Q: What does PBEsol give for wurtzite GaN with 8.33% Lu on the cation sublattice (unstressed, disorder represented by a single Ga44Lu4N48 quasirandom cell) (remark: not checked against measurements)?
A: The kt2 (electromechanical coupling) is 2.8 %.

Task: estimate the r2SCAN result for wurtzite ZnO with 25% Ca on the cation sublattice (film orientation (0001), +1% biaxial strain, Zn36Ca12O48 simulation cell, one quasi-random structure) (remark: not checked against measurements).
Answer: kt2 (electromechanical coupling) 21.3 %

Task: estimate the r2SCAN+rVV10 result for wurtzite Al0.75Sc0.25N:Si with 12.5% cation-site substitution and 4.17% of cation sites vacant for charge compensation (unstressed, disorder represented by a single Al28Sc12Si6N48 quasirandom cell) (remark: this method missed its lab check).
Answer: kt2 (electromechanical coupling) 14.4 %

Task: estimate the r2SCAN+rVV10 result for wurtzite-structure Al0.83Sc0.17N with 6.25% anion-site occupancy by oxygen and 2.08% charge-compensating metal-site vacancies (unstressed, disorder represented by a single Al39Sc8N45O3 quasirandom cell) (remark: this method missed its lab check).
Answer: kt2 (electromechanical coupling) 14.6 %

Task: estimate the LDA result for wurtzite AlN with 25% Nd on the cation sublattice (unstressed, disorder represented by a single Al36Nd12N48 quasirandom cell) (remark: the same calculation in r2SCAN+rVV10 missed its lab check).
Answer: kt2 (electromechanical coupling) 7.0 %

Q: What does r2SCAN+rVV10 give for wz-AlN:Ca,Hf with 12.5% Ca and 12.5% Hf as percentages of all cation sites (unstressed, disorder represented by a single Al36Ca6Hf6N48 quasirandom cell) (remark: this method missed its lab check)?
A: The kt2 (electromechanical coupling) is 13.1 %.

Task: estimate the LDA result for wz-AlN:Zn,Zr with 16.7% Zn and 16.7% Zr as percentages of all cation sites (film orientation (0001), -3% biaxial strain, Al32Zn8Zr8N48 simulation cell, one quasi-random structure) (remark: the same calculation in r2SCAN+rVV10 missed its lab check).
Answer: kt2 (electromechanical coupling) 5.8 %

Q: What does LDA give for wurtzite Al0.83Sc0.17N with 8.33% Ga on the cation sublattice (unstressed, disorder represented by a single Al36Sc8Ga4N48 quasirandom cell) (remark: the same calculation in r2SCAN+rVV10 missed its lab check)?
A: The kt2 (electromechanical coupling) is 12.8 %.

Task: estimate the HSE06 result for wurtzite AlN with Mg on 12.5% of the cation sites and compensating vacancies on 4.17% of the N sites (stress-free, one quasi-random Al42Mg6N46 cell) (remark: the same calculation in r2SCAN+rVV10 missed its lab check).
Answer: kt2 (electromechanical coupling) 10.2 %

Task: estimate the r2SCAN result for wz-AlN:Ca,Ta with 16.7% Ca and 8.33% Ta as percentages of all cation sites (unstressed, disorder represented by a single Al36Ca8Ta4N48 quasirandom cell) (remark: the same calculation in r2SCAN+rVV10 missed its lab check).
Answer: kt2 (electromechanical coupling) 9.1 %

Task: estimate the r2SCAN+rVV10 result for wurtzite AlN with Zn on 4.17% of the cation sites and Hf on 4.17% of the cation sites (stress-free, one quasi-random Al44Zn2Hf2N48 cell) (remark: this method missed its lab check).
Answer: kt2 (electromechanical coupling) 8.0 %

Task: estimate the LDA result for wz-Al0.75Sc0.25N:Zn,Si with 4.17% Zn and 4.17% Si as percentages of all cation sites (unstressed, disorder represented by a single Al32Sc12Si2Zn2N48 quasirandom cell) (remark: the same calculation in r2SCAN+rVV10 missed its lab check).
Answer: kt2 (electromechanical coupling) 18.3 %

Q: What does HSE06 give for wz-Al0.67Sc0.33N:Ca,Si with 2.08% Ca and 2.08% Si as percentages of all cation sites (unstressed, disorder represented by a single Al30Sc16SiCaN48 quasirandom cell) (remark: the same calculation in r2SCAN+rVV10 missed its lab check)?
A: The kt2 (electromechanical coupling) is 21.3 %.

Q: What does r2SCAN+rVV10 give for wz-GaN:Ca,Hf with 25% Ca and 25% Hf as percentages of all cation sites (unstressed, disorder represented by a single Ga24Ca12Hf12N48 quasirandom cell) (remark: not checked against measurements)?
A: The kt2 (electromechanical coupling) is 17.0 %.

Q: What does LDA give for wurtzite ZnO with 4.17% Sr on the cation sublattice (unstressed, disorder represented by a single Zn46Sr2O48 quasirandom cell) (remark: not checked against measurements)?
A: The kt2 (electromechanical coupling) is 8.4 %.